r2SCAN meta-GGA predicts that an O atom (bonded to 1 In, 1 Ga and 1 Zn; to 1 In, 1 Ga and 2 Zn without the defect; 3.19 Å from the defect) at an O vacancy holding one H (charge -1; as H on metal; the missing O was bonded to 1 Ga and 2 Zn; nearest metals Ga at 1.7 Å, Zn at 1.9 Å, Zn at 2.1 Å, Ga at 3.2 Å and Ga at 3.6 Å) in InGaZnO₄ with an amorphous structure (remark: such values missed their lab check; a learned potential made the glass; it may ionize in a larger cell; metals trap two of the electrons, and in HSE06 such forms are almost never as stable as charge +1) has a ¹⁷O quadrupolar coupling constant C_Q of 5.43 MHz and an asymmetry parameter of the nuclear quadrupole interaction of 0.16.
LAK on r2SCAN geometries predicts that an O atom (bonded to 1 Ga and 2 Zn; 3.64 Å from the defect) at interstitial H (charge +1; as a hydroxyl; nearest metals Ga at 2.4 Å, In at 2.4 Å, In at 2.7 Å, Zn at 2.8 Å and Zn at 3.0 Å) in amorphous phase of In-Ga-Zn-O with 2:1:2 cation stoichiometry (remark: such values missed their lab check; a learned potential made the glass) has a ¹⁷O quadrupolar coupling constant C_Q of 4.74 MHz.
LAK on r2SCAN geometries predicts that an O atom (bonded to 3 In and 1 Ga; 2.87 Å from the defect) at interstitial H (charge -1; as H on metal; nearest metals Ga at 1.7 Å, In at 1.7 Å, Ga at 2.6 Å, In at 2.9 Å and In at 3.4 Å) in amorphous indium gallium oxide with an atomic In:Ga ratio of 3:1 (remark: such values missed their lab check; a learned potential made the glass; usually not the lowest form at this charge; includes a lasting rearrangement of the glass) has a ¹⁷O quadrupolar coupling constant C_Q of 3.39 MHz.
LAK on r2SCAN geometries gives an O atom (of a hydroxyl; neighbours In at 2.27 Å (which has 6 O), In at 2.27 Å (5 O), In at 2.40 Å (5 O); H at 0.987 Å; 0.99 Å from the defect) at an O vacancy holding two H (charge +2; as one H on metal and a hydroxyl; the missing O was bonded to 3 In; nearest metals In at 1.9 Å, In at 2.1 Å, In at 2.3 Å, In at 3.1 Å and Ga at 3.3 Å) in amorphous In-Ga-Zn oxide (In:Ga:Zn = 2:1:1) (remark: such values missed their lab check; a learned potential made the glass; the sign means little, as η is near 1) a ¹⁷O quadrupolar coupling constant C_Q of -5.23 MHz and an asymmetry parameter of the nuclear quadrupole interaction of 0.78.